DFT results

| Compound | Symmetry | Case | Method | Remark | Equilibrium activation energy for diffusion by the Ni vacancy mechanism, relative to its most stable site (Ni-rich limit) [eV] | Equilibrium activation energy Q for diffusion via Ni vacancies in the Si-rich limit, measured from its lowest-energy site [eV] |
|---|---|---|---|---|---|---|
| NiSi₂ | Fm-3m | solute Ir atoms, rich limits set by the pure elements or spontaneous vacancies, ignoring other compounds | optB86b-vdW on r2SCAN geometries | the same calculation in r2SCAN missed its lab check; this route is in doubt | 6.66 | 5.24 |